According to r2SCAN, ZnThAsN (space group R-3m) (elements: metals) has a ΔE for the lowest-energy site swap of two unlike atoms of 4.25 eV.

At the r2SCAN level, Ni3Hf3Sb4 (space group I-43d) (elements: metals) shows a ΔE for the lowest-energy site swap of two unlike atoms of 4.01 eV.

According to r2SCAN, CoAl (space group P213) has a ΔE for the lowest-energy site swap of two unlike atoms of 1.22 eV.

According to r2SCAN, Ni4Co (space group I4/m) (elements: metals) has a ΔE for the lowest-energy site swap of two unlike atoms of -0.09 eV.

According to r2SCAN, Ni7Si (space group Fm-3m) has a ΔE for the lowest-energy site swap of two unlike atoms of 0.31 eV.

According to r2SCAN, NbNaTe2 (space group P6_3/mmc) (elements: metals) has a ΔE for the lowest-energy site swap of two unlike atoms of 3.96 eV.

According to r2SCAN, Al4Ba (space group I4/mmm) (elements: metals) (remark: another defect is cheaper) has a ΔE for the lowest-energy site swap of two unlike atoms of 4.18 eV.

According to r2SCAN, NiGa2O4 (space group Imma) (elements: metals) has a ΔE for the lowest-energy site swap of two unlike atoms of 0.13 eV.